Calculated properties

| formula | space group | theory | mean Bader atomic volume of barium [Å3] | mean Bader atomic volume of calcium [Å3] | mean Bader atomic volume of magnesium [Å3] |
|---|---|---|---|---|---|
| BaCa2Mg | P4mm | r2SCAN | 40.5 | 36.6 | 56.1 |